Computed values

crystal; symmetry; theory; formation enthalpy [eV atom⁻¹]
intermetallic Y2PdPtIn4; Amm2; r²SCAN; -0.82
C3H6N2O; I4_1/a; r²SCAN+rVV10; -0.35